First-principles data

Within LDA, a neutral Ni-site vacancy (site 1 of 2) in monoclinic Al₅Ni₃ (#12) (simulation box of 32 atoms) is found to have a DOS near EF (about ±0.4 eV) of 0.423 states/eV per atom.